When CsYP2Se6 (P312) is calculated with r2SCAN+rVV10, the bulk modulus B is 18 GPa.

We ran r2SCAN on Cd<sub>2</sub>Cu<sub>3</sub>Zn (No. 194) and found that its bulk modulus B is 112 GPa.

When BiMnSbO6 (P312) is calculated with r2SCAN+rVV10, the bulk modulus B is 159 GPa.

We ran r2SCAN+U on CsBaCuO2 (Pnma) and found that its bulk modulus B is 47 GPa.

We ran r2SCAN+U on FeNbO<sub>6</sub>Pb<sub>2</sub> (No. 107) and found that its bulk modulus B is 90 GPa.

We ran r2SCAN on O<sub>6</sub>Sc<sub>4</sub>Sr (No. 63) and found that its bulk modulus B is 159 GPa.

When Ni<sub>27</sub>Sb<sub>20</sub>Sm<sub>12</sub> (No. 174) is calculated with r2SCAN+rVV10, the bulk modulus B is 112 GPa.

We ran r2SCAN+rVV10 on Ca2LuSnN (P4/mmm) and found that its bulk modulus B is 77 GPa.

We ran r2SCAN+rVV10 on NaCdPO4 (Pnma) and found that its bulk modulus B is 91 GPa.

We ran r2SCAN on HfK<sub>2</sub>O<sub>3</sub> (No. 36) and found that its bulk modulus B is 53 GPa.

We ran r2SCAN+U on B<sub>2</sub>NiO<sub>6</sub>Pd (No. 148) and found that its bulk modulus B is 181 GPa.

When CdGa<sub>2</sub>Mg<sub>2</sub>Sb<sub>2</sub>Se<sub>3</sub> (No. 44) is calculated with r2SCAN, the bulk modulus B is 50 GPa.

We ran r2SCAN on Mn3Co3Ge2As (P-62m) and found that its bulk modulus B is 150 GPa.

We ran r2SCAN+rVV10 on HgSe<sub>4</sub>SiZn (No. 82) and found that its bulk modulus B is 40 GPa.

When BaInO (No. 123) is calculated with r2SCAN, the bulk modulus B is 56 GPa.

When CaHg<sub>2</sub>Sc (No. 225) is calculated with r2SCAN, the bulk modulus B is 62 GPa.